Calculated properties

Calculations on hexagonal Sr2AgAsI2 (P63/mmc) with r2SCAN+rVV10 yield a net moment of 0.0 μB/atom.

With r²SCAN, we obtain for monoclinic Y2ScHf2Ge4 (P21/c) a net moment of 0.0 μB/atom.

Calculations on Li2Hf3N4 (Immm) with r²SCAN yield a net moment of 0.0 μB/atom.

With r²SCAN, we obtain for tetragonal LaNiBH (P4/nmm) a net moment of 0.0 μB/atom.

Calculations on ZnHf2O5 (Cmcm) with HSE06 yield a net moment of 0.0 μB/atom.

Calculations on orthorhombic Ni11Fe2O14 (Pmma) with HSE06 (remark: the magnetic order is undecided) yield a net moment of 0.0 μB/atom.

Calculations on trigonal Mg32TeSe25S6 (P3m1) with r²SCAN yield a net moment of 0.0 μB/atom.

Calculations on monoclinic Ag15Pt2Ir15S32 (P2/m) with r²SCAN yield a net moment of 0.0 μB/atom.

With r²SCAN, we obtain for rhombohedral Nb2FeAl3 (R-3m) a net moment of 0.4 μB/atom.

With r²SCAN, we obtain for TbMoSi (Pmmn) (remark: 4f moments left out; the magnetic order is undecided) a net moment of 0.0 μB/atom.

Calculations on tetragonal KLa2AlSe5 (I4/mcm) with r2SCANh yield a net moment of 0.0 μB/atom.

Calculations on Zr9Sn3C8 (R-3m) with r²SCAN yield a net moment of 0.0 μB/atom.

Calculations on CsC8 (P63/mmc) with r²SCAN yield a net moment of 0.0 μB/atom.

With r²SCAN, we obtain for orthorhombic AcB6 (Cmmm) a net moment of 0.0 μB/atom.

Calculations on trigonal Cd2TeSe (P3m1) with r2SCAN+rVV10 yield a net moment of 0.0 μB/atom.

Calculations on trigonal BaFeO2F (P3121) with HSE06 yield a net moment of 0.0 μB/atom.

With r2SCAN+rVV10, we obtain for monoclinic V2WMo2O12 (P21/c) a net moment of 0.0 μB/atom.

Calculations on monoclinic AgAu2Sc3O6 (C2/m) with r²SCAN yield a net moment of 0.0 μB/atom.

With r²SCAN, we obtain for Na12V4O15(O2) (P1) a net moment of 0.0 μB/atom.

With r2SCANh, we obtain for Mg11PdW12O48 (P2) (remark: the magnetic order is undecided) a net moment of 0.0 μB/atom.

Calculations on cubic CaCu2Sn (Fm-3m) with r²SCAN yield a net moment of 0.0 μB/atom.

With LDA, we obtain for rock salt magnesium selenide (Fm-3m) a net moment of 0.0 μB/atom.

With r²SCAN, we obtain for Ti3TaNi12 (Im-3m) a net moment of 0.0 μB/atom.

With r²SCAN, we obtain for triclinic Cd2InGaGe2N6 (P1) a net moment of 0.0 μB/atom.